When Ti₂VHfN₄ [Cmmm] is calculated with r2SCAN, the formation energy is -1.72 eV per atom.
We ran HSE06 on Zn₅CdSe₂Te₄ [P3m1] and found that its computed band gap is 1.61 eV.
In the lab, GaAs (phase not stated) shows a band gap of 1.42 eV (approximate, undoped). We ran HSE06 on wurtzite GaAs [P6₃mc] and found that its computed band gap is 1.38 eV.
When Cd₂SiSeS₃ [P1] is calculated with DD-r2SCANH, the computed smallest direct gap is 3.523 eV.
When ZnCd₂Te₃ [P3m1] (+1% (0001) biaxial strain, out-of-plane dimension fixed) is calculated with HSE06 (remark: without LO-TO splitting), the highest zone-center phonon is 175 cm⁻¹.
When SnInAg₆ [Fm3̄m] is calculated with HSE06 (remark: doubtful: it includes the strain energy of another functional's geometry), the formation energy is -0.03 eV per atom.
When Bi₂InTlO₈ [C2/m] is calculated with PBEsol, the formation energy is -0.77 eV per atom.
When Cu₂PtNiSr₄P₄ [Imm2] is calculated with PBEsol, the lowest optical phonon at the zone centre (negative if imaginary) is 78.78 cm⁻¹.
We ran PBEsol on MgZn4STe4 [I-4] and found that its elastic constant C13 is 41.52 GPa, its elastic constant C33 is 70.56 GPa, its elastic constant C44 is 29.20 GPa, its Poisson's ratio (Hill average) is 0.312, its longitudinal speed of sound in a polycrystal is 3.954 km/s and its transverse speed of sound in a polycrystal is 2.066 km/s.
When Na₂CsP [Pmmn] is calculated with PET-OMAD-S (machine-learned potential), the shear modulus (Hill average) is 7.86 GPa, the Young's modulus (Hill average) is 20.10 GPa, the Poisson's ratio (Hill average) is 0.278, the longitudinal speed of sound in a polycrystal is 3.014 km/s, the transverse speed of sound in a polycrystal is 1.670 km/s and the elastic Debye temperature is 176.5 K.
We ran revPBE0 on Li₃Tl₂I₅ [C2/m] and found that its computed band gap is 4.46 eV.
We ran HSE06+D3(BJ) on GaLa₂SbTe₆ [Cm] and found that its electron effective mass is 0.43 electron masses.